First-principles data

According to HSE06-D3(BJ) on r²SCAN+rVV10 geometries, a bilayer of α-In2Se3 (fourfold side down) on α-In2Se3 (fourfold side up) midway between AcBbA BcCaB and AcBbA CaAbC stacking (out-of-plane pressure of 4 GPa, stacking labeled bottom to top, anions in uppercase) (remark: not checked against measurements; a layer's own planes slip at some shifts, so it may keep its form only by symmetry; sensitive to the layer spacing, which this method didn't relax) has an energy (enthalpy) relative to AcBbA BcCaB stacking of 76.57 meV per unit cell.